At the rev-vdW-DF2 on r2SCAN+rVV10 geometries level, one Co atom on a free-standing 1H-WS2 sheet with an O impurity on one S site of the upper surface (remark: not checked against measurements) shows a barrier to pass through the sheet from where it lands (from above) of 3.32 eV and a barrier to pass through the sheet from where it lands (from below) of 3.65 eV. According to RPBE on r2SCAN+rVV10 geometries, one scandium atom on free-standing monolayer 1H-WSe2 with one tungsten vacancy (remark: not checked against measurements; a trap on the path costs more to leave; from below, a trap on the path costs more to leave; leaving the opening costs more) has a barrier to pass through the sheet from where it lands (from above) of 0.02 eV and a barrier to pass through the sheet from where it lands (from below) of 0.02 eV. At the HSE06+rVV10 on r2SCAN+rVV10 geometries level, one Cr atom on a free-standing 1H-WSe2 sheet with an O impurity on one Se site of the upper surface (remark: not checked against measurements; assumes that the spin changes freely) shows a barrier to pass through the sheet from where it lands (from above) of 2.96 eV and a barrier to pass through the sheet from where it lands (from below) of 2.76 eV. At the RPBE on rev-vdW-DF2 geometries level, lone nickel atom on a free-standing one-layer 1H-NbS2 membrane with one missing S atom in the top face (remark: not checked against measurements; a trap on the path costs more to leave) shows a barrier to pass through the sheet from where it lands (from above) of 1.36 eV and a barrier to pass through the sheet from where it lands (from below) of 1.93 eV. At the r2SCAN+rVV10 level, one Ag atom on free-standing graphene with a single C vacancy, at 4% biaxial tension (remark: not checked against measurements; leaving the opening costs more) shows a barrier to pass through the sheet from where it lands of 1.65 eV. According to r2SCAN+rVV10, Cd adatom on free-standing graphene with a 21.8° tilt grain boundary of pentagon-heptagon pairs (remark: not checked against measurements) has a barrier to pass through the sheet from where it lands of 9.70 eV. According to RPBE on r2SCAN+rVV10 geometries, isolated Ag atom on suspended pristine bilayer SiO2 (hexagonal) (remark: not checked against measurements) has a barrier to pass through the sheet from where it lands of 1.16 eV and a barrier to pass through the sheet from its deepest site of 0.52 eV. At the r2SCAN+rVV10 level, one Ca atom on a free-standing trigonal-prismatic (1H) MoS2 monolayer missing two adjacent S atoms from its upper face (remark: not checked against measurements) shows a barrier to pass through the sheet from where it lands (from above) of 6.03 eV and a barrier to pass through the sheet from where it lands (from below) of 5.27 eV. At the RPBE on r2SCAN+rVV10 geometries level, Fe adatom on a free-standing 1T-ZrS2 monolayer containing a single top-layer S vacancy (remark: not checked against measurements) shows a barrier to pass through the sheet from where it lands (from above) of 1.31 eV and a barrier to pass through the sheet from where it lands (from below) of 2.18 eV. According to RPBE on r2SCAN+rVV10 geometries, a single Ir adatom on suspended graphene with a Stone–Wales (55-77) defect (remark: not checked against measurements; the atom heals the defect; the highest hop lies on one face, not in the crossing) has a barrier to pass through the sheet from where it lands of 2.06 eV. According to r2SCAN+rVV10, one rhodium atom on free-standing monolayer 1H-MoSe2 with one molybdenum vacancy (remark: not checked against measurements; a trap on the path costs more to leave; leaving the opening costs more) has a barrier to pass through the sheet from where it lands of 0.32 eV. According to RPBE on r2SCAN+rVV10 geometries, one Sn atom on free-standing monolayer 1H-MoS2 with a 21.8° tilt boundary of pentagons and heptagons, with Mo-Mo bonds (remark: not checked against measurements) has a barrier to pass through the sheet from where it lands of 3.18 eV.